GFN1-xTB (tight binding) run on WTi2VS8 in No. 35, biaxially strained by +2.4% in the (001) plane (remark: doubtful: it relaxed to a cell whose proportions differ from the given one's by over 8%) finished: near-Fermi-level density of states (DOS, window half-width ≈ 0.4 eV) = 1.369 states/eV per atom, energy relative to the unstrained structure = 9.209 meV atom⁻¹, average in-plane stress (tensile positive) = 3.248 GPa
r²SCAN run on Hf3Al3C5 in No. 194, biaxially strained by +2% in the (0001) plane, cell otherwise fixed finished: near-Fermi-level density of states (DOS, window half-width ≈ 0.4 eV) = 0.080 states/eV per atom, energy relative to the unstrained structure = 16.34 meV atom⁻¹, average in-plane stress (tensile positive) = 10.53 GPa
GGA-PBEsol run on MgGePb2N4 in Ama2 finished: near-Fermi-level density of states (DOS, window half-width ≈ 0.4 eV) = 0.269 states/eV per atom, total energy with respect to the I-4-ordered phase = 22.82 meV atom⁻¹
r²SCAN+D3(BJ) run on molybdenum ditelluride (MoTe2) in No. 11 finished: near-Fermi-level density of states (DOS, window half-width ≈ 0.4 eV) = 0.300 states/eV per atom
GGA-PBE run on TiTa2NbO8 in C2/m, on the lattice of TiV2NbO8 finished: near-Fermi-level density of states (DOS, window half-width ≈ 0.4 eV) = 0.539 states/eV per atom
GGA-PBEsol run on ZrWMo4N6 in No. 156, +1.2% uniaxial strain parallel to [1-100] finished: near-Fermi-level density of states (DOS, window half-width ≈ 0.4 eV) = 0.417 states/eV per atom, energy relative to the unstrained structure = 2.044 meV atom⁻¹, applied uniaxial stress (σ > 0 for tension) = 5.564 GPa
RPBE run on Fe2PtPd in No. 123, spin polarisation off finished: near-Fermi-level density of states (DOS, window half-width ≈ 0.4 eV) = 2.156 states/eV per atom
GGA-PBE run on Pt4Ni4GeSi7 in No. 6, biaxially strained by -3.6% in the (001) plane finished: near-Fermi-level density of states (DOS, window half-width ≈ 0.4 eV) = 0.315 states/eV per atom, energy relative to the unstrained structure = 37.04 meV atom⁻¹, average in-plane stress (tensile positive) = -12.09 GPa